Formula  Space group  Case  Theory  Remark  Result
orthorhombic CrTaTe4  Pmn21, no. 31  2D form, layer count 2  r2SCAN+rVV10  -  D(E) averaged from about 0.2 eV below to about 0.2 eV above E_F 0.189 states/eV per atom; spin polarisation of the electronic states near the Fermi level -31.74 %; largest local magnetic moment (spin contribution) 3.100 μB
VTaO4  I-4m2  (100) surface, 7.7 Å film  PBEsol  -  D(E) averaged from about 0.2 eV below to about 0.2 eV above E_F 0.470 states/eV per atom; spin polarisation of the electronic states near the Fermi level 96.79 %; largest local magnetic moment (spin contribution) 1.791 μB
rhombohedral TaSiC2 (11-20) surface  R3m, no. 160  film 9.6 angstroms in thickness  r²SCAN  -  D(E) averaged from about 0.2 eV below to about 0.2 eV above E_F 0.202 states/eV per atom
α-ZrSi  Pnma  (010) surface, 7.6 Å film  r²SCAN  -  D(E) averaged from about 0.2 eV below to about 0.2 eV above E_F 0.417 states/eV per atom
WMo  Cmmm  (010) surface, 9.0 Å film  LDA  doubtful  D(E) averaged from about 0.2 eV below to about 0.2 eV above E_F 0.971 states/eV per atom
hexagonal V2WC3 (10-10) surface  P-62c, no. 190  film 12.8 angstroms in thickness  r²SCAN  -  D(E) averaged from about 0.2 eV below to about 0.2 eV above E_F 0.674 states/eV per atom
tetragonal gadolinium dicarbide (110) surface  -  film 5.2 angstroms in thickness  PBEsol  not the ground state  D(E) averaged from about 0.2 eV below to about 0.2 eV above E_F 0.374 states/eV per atom; spin polarisation of the electronic states near the Fermi level -22.11 %; largest local magnetic moment (spin contribution) 6.736 μB
cubic platinum (Pt)  Fm-3m, no. 225  -  r2SCAN+rVV10  -  D(E) averaged from about 0.2 eV below to about 0.2 eV above E_F 1.701 states/eV per atom; ⟨v_F⟩ 4.408 10⁵ m/s
4H-Au  P63/mmc  (0001) surface, 12.0 Å film  PBEsol+SOC  -  D(E) averaged from about 0.2 eV below to about 0.2 eV above E_F 0.333 states/eV per atom
hcp Ag  P63/mmc  (10-10) surface, 12.3 Å film  PBE  -  D(E) averaged from about 0.2 eV below to about 0.2 eV above E_F 0.290 states/eV per atom
rutile chromium dioxide  -  -  PBEsol  -  D(E) averaged from about 0.2 eV below to about 0.2 eV above E_F 0.255 states/eV per atom; spin polarisation of the electronic states near the Fermi level 99.99 %; largest local magnetic moment (spin contribution) 2.064 μB
hexagonal Ti4SiPd (11-20) surface  P-6m2, no. 187  film 4.5 angstroms in thickness  PBEsol  -  D(E) averaged from about 0.2 eV below to about 0.2 eV above E_F 1.905 states/eV per atom
Ti2CO  R-3m  -  PBEsol  -  D(E) averaged from about 0.2 eV below to about 0.2 eV above E_F 0.415 states/eV per atom
tetragonal BaFe2S4 (100) surface  I4/m, no. 87  film 7.3 angstroms in thickness  LDA  doubtful  D(E) averaged from about 0.2 eV below to about 0.2 eV above E_F 0.941 states/eV per atom
monoclinic Y2BNBr2  Cm, no. 8  2D form, layer number N = 1  LDA  -  D(E) averaged from about 0.2 eV below to about 0.2 eV above E_F 0.342 states/eV per atom
TiGePTe2  R3m  sheet, 1 layer  PBE+D3(BJ)  -  D(E) averaged from about 0.2 eV below to about 0.2 eV above E_F 0.449 states/eV per atom